DFT results

We ran r2SCAN on a (100) slab of ordered Sn0.5Ge0.5Te in No. 43 (thickness t = 10.8 Å) and found that its mean distance to the nearest neighbour is 2.833 Å, its distance between the film's outermost nuclei is 8.511 Å and its shortest distance between two atoms is 2.637 Å.

When vanadium chromium selenide (V3CrSe8) in No. 166 is calculated with vdW-DF2, the density of states within about 0.4 eV of the Fermi level is 0.652 states/eV per atom, the spin polarisation near the Fermi level is -17.29 % and the largest spin moment on one atom is 2.283 μB.

We ran HSE06 on barium platinum sulfide (BaPtS6) in No. 2 and found that its computed widest gap near the Fermi level is 2.364 eV and its computed gap between filled and empty levels is 2.364 eV.

When a (010) slab of AlGaAsSb in No. 26 (thickness t = 14.4 Å) is calculated with BEEF-vdW, the electron affinity is 4.4 eV.

We ran r2SCAN on vanadium at the Nb position in intermetallic Nb4Mo5 in No. 139 (substituted fraction x = 1/12) and found that its density of states within about 0.4 eV of the Fermi level is 0.592 states/eV per atom.

We ran LDA on a (100) slab of intermetallic CaScTiPt2 in No. 119 (thickness t = 13.1 Å) and found that its density of states within about 0.2 eV of the Fermi level is 1.050 states/eV per atom.

We ran r2SCAN on gallium antimonide (GaSb) in No. 136 and found that its volume is 30 Å³ per atom.

When Pb2SnP2Se6 in No. 143 is calculated with MS2 (remark: doubtful: it includes the strain energy of another functional's geometry), the formation energy is -0.2 eV per atom.

When silver tin antimonide (AgSnSb) in No. 216 is calculated with r2SCAN, the lattice constant a is 6.809 Å.

We ran r2SCAN on Na at the Ca position (next to 12 Au and 2 Ca) in intermetallic Ca2Au3Bi in No. 191 (substituted fraction x = 1/12) (remark: doubtful) and found that its density of states within about 0.4 eV of the Fermi level is 0.342 states/eV per atom.

When a (11-20) slab of lanthanum chromium arsenide (LaCrAs2) in No. 166 (thickness t = 6.0 Å) is calculated with HSE06, the net magnetic moment is 0.8 μB per atom.

When a sheet of hafnium zirconium titanium selenide (HfZrTi2Se8) is calculated with LDA (remark: doubtful: it includes the strain energy of another functional's geometry), the energy of mixing from HfTiSe4 and ZrTiSe4 as such sheets is 0.114 meV/atom.